DFT results

Task: estimate the r²SCAN+rVV10//rev-vdW-DF2 result for the reaction MoH(Cp)* → Mo(Cp)* + H* on Mo(321) (remark: this method puts whole depositions too far uphill).
Answer: ΔE_rxn (species adsorbed separately) -0.07 eV

Task: estimate the rev-vdW-DF2 result for CH2NH2* → CH2* + NH2* on Ru(10-11) (remark: not checked against measurements).
Answer: ΔE_rxn (species adsorbed separately) -0.70 eV

Q: What does optB88-vdW//rev-vdW-DF2 give for the reaction AlF3* → AlF2* + F* on Rh(111) (remark: this method puts whole depositions too far uphill)?
A: The ΔE_rxn (species adsorbed separately) is 1.11 eV.

Q: What does r²SCAN+rVV10 give for the reaction O-H* + Ru(dmbd)(CO)3 → O-Ru(CO)3(dmbd·H)* (Ru(dmbd)(CO)3 = tricarbonyl(2,3-dimethylbutadiene)ruthenium) at a full inhibitor layer of (dimethylamino)trimethylsilane (bound by SiMe3(NMe2) + H* → SiC3H9* + C2H7N; 2.8 per nm²) on amorphous SiO2 surface bearing 4.1 OH groups per nm² (1.45 nm² of surface per supercell) (remark: not checked against measurements; one patch of a glass that a learned potential made; the slab has a lower form)?
A: The reaction energy from the separated reactants to the adsorbed products is 1.33 eV.